Formula; Case; Method; Remark; Change in vacuum level on surface modification, aligned to the potential in the slab interior [eV]
SrO-terminated, hydroxylated and reconstructed tetragonal SrTiO₃(001) surface with two-Sr-bridging OH and lattice OH, after exchanging 3.3 OH per nm² for Br; 1.21 nm² cell; rev-vdW-DF2//r2SCAN+rVV10; -; 2.75
HF-dosed-and-adsorbed Si(100)(2×1)-H (one H atop each dimer atom, 2.5 HF taken up per nm²); 1.18 nm² cell; rev-vdW-DF2//r2SCAN+rVV10; "a rebuilt layer, which a real surface needn't reach; r2SCAN+rVV10 missed its lab check on level shifts"; 0.38
Ge(100)-(2×1), with one H on each dimer atom, after replacing 0.8 H per nm² by Cl; 1.28 nm² cell; rev-vdW-DF2//r2SCAN+rVV10; r2SCAN+rVV10 missed its lab check on level shifts; 0.29
initially clean α-Al₂O₃(11̄02) after 1:2 replacement of oxygen by fluorine (6.6 O nm⁻² replaced); 1.22 nm² cell; HSE06//r2SCAN+rVV10; a rebuilt layer, which a real surface needn't reach; 2.55
4H-SiC(112̄0) with 3.7 O per nm² adsorbed onto the initially bare surface; 1.07 nm² cell; RPBE//r2SCAN+rVV10; "a lower structure may exist; a rebuilt layer, which a real surface needn't reach; r2SCAN+rVV10 missed its lab check on level shifts"; 0.11
initially bare diamond(100), with symmetric dimers (2×1), after adsorbing 15.8 Cl per nm²; 1.01 nm² cell; r2SCAN+rVV10; "a rebuilt layer, which a real surface needn't reach; r2SCAN+rVV10's magnetism here may be an artefact; this method missed its lab check on level shifts"; 0.27
restructured α-cristobalite-phase SiO₂(101) with NH₂ present, after adsorbing 4.9 HF per square nanometre; 1.63 nm² cell; r2SCAN+rVV10; the surface is metastable, as it has a lower form; -0.04
initially bare GaN(10-10), after adsorbing 8.1 F per nm²; 0.99 nm² cell; rev-vdW-DF2//r2SCAN+rVV10; a rebuilt layer, which a real surface needn't reach; 1.67
hexagonal La₂O₃(0001) with 1.7 HF nm⁻² adsorbed on the initially clean surface; 1.20 nm² cell; r2SCAN+rVV10; a rebuilt layer, which a real surface needn't reach; -0.08
initially bare MgO(100), after replacing 5.7 O per nm² by 2 Cl each; 1.41 nm² cell; r2SCAN+rVV10; a rebuilt layer, which a real surface needn't reach; 2.18
hydroxylated m-ZrO₂(001) (7.5 bridging OH nm⁻²) after exchange of 3.7 OH nm⁻² for Br; 1.07 nm² cell; r2SCAN+rVV10; -; 0.93
Si₀.₅Ge₀.₅(100)-2×1 with one H per dimer atom, post-adsorption of 3.3 HF/nm²; 1.23 nm² cell; rev-vdW-DF2//r2SCAN+rVV10; "a rebuilt layer, which a real surface needn't reach; one random arrangement of the alloy; r2SCAN+rVV10 missed its lab check on level shifts"; 0.49
initially bare rutile GeO2(110), after replacing 2.8 O per nm² by 2 Cl each; 1.07 nm² cell; HSE06//r2SCAN+rVV10; sensitive to the slab's thickness; 0.02
reconstructed fluorinated rutile TiO₂(110) with terminal and bridging F, after replacing 5.2 O per nm² by 2 F each; 1.15 nm² cell; r2SCAN+rVV10; "a rebuilt layer, which a real surface needn't reach; sensitive to the slab's thickness"; 0.35
hydroxylated bixbyite Y2O3(111), with 3.1 bridging OH per nm², after adsorbing 3.1 HCl per nm²; 1.94 nm² cell; rev-vdW-DF2//r2SCAN+rVV10; a rebuilt layer, which a real surface needn't reach; 0.85
rearranged bare (0001)-oriented beta-Si₃N₄ surface that has adsorbed 1.3 × 10¹⁴ HF molecules/cm²; 1.50 nm² cell; rev-vdW-DF2//r2SCAN+rVV10; -; -0.38